DFT results

Within HSE06-D3(BJ)//r²SCAN+rVV10, the reaction O-H* + RuO4 → O-RuO3(OH)* at a full inhibitor layer of trimethoxy(propyl)silane (bound by Si(nPr)(OMe)3 + H* → SiC5H13O2* + CH4O; 2.8 per nm²) on amorphous SiO<sub>2</sub> surface with an OH density of 4.1 nm⁻² (cell footprint 1.45 nm²) (remark: not checked against measurements; an unconfirmed saddle; one patch of a glass that a learned potential made; the slab has a lower form) is found to have a transition-state energy (relative to the separated reactants) of 1.84 eV, an activation barrier (from the adsorbed state) of 2.23 eV and a shift of the transition-state energy by the inhibitor (inhibited less uninhibited surface, each at its best site) of 1.04 eV. The reaction Hf(NMe2)4 → C8H23HfN4* + H* (by C-H scission; Hf(NMe2)4 = tetrakis(dimethylamido)hafnium) at a full inhibitor layer of butyl(dimethylamino)dimethylsilane (bound by SiMe2(nBu)(NMe2) → SiC8H20N* + ½ H2; 2.0 per nm²), less one molecule per cell, on W(110) (clean surface) (cell footprint 1.48 nm²) was studied in optB88-vdW//r²SCAN+rVV10 (remark: not checked against measurements), where its transition-state energy (relative to the separated reactants) equals -0.13 eV, its activation barrier (from the adsorbed state) equals 0.91 eV and its shift of the transition-state energy by the inhibitor (inhibited less uninhibited surface, each at its best site) equals 2.80 eV. The reaction Ru(tmm)(CO)3 → Ru(tmm)(CO)2* + CO (Ru(tmm)(CO)3 = tricarbonyl(trimethylenemethane)ruthenium) at a full inhibitor layer of HCOOH (bound by HCOOH + NH2* → CHO2* + NH3; 4.3 per nm²), less one molecule per cell, on amorphous Si<sub>3</sub>N<sub>4</sub>, surface groups: 4.3 NH<sub>2</sub>/nm² + 4.3 NH/nm² (cell footprint 1.16 nm²) was studied in optB88-vdW//r²SCAN+rVV10 (remark: not checked against measurements; an unconfirmed saddle; its edge-sharing tetrahedra may be unusually reactive; one patch of a glass that a learned potential made; the slab has a lower form), where its transition-state energy (relative to the separated reactants) equals 0.77 eV, its activation barrier (from the adsorbed state) equals 1.56 eV and its shift of the transition-state energy by the inhibitor (inhibited less uninhibited surface, each at its best site) equals 0.06 eV.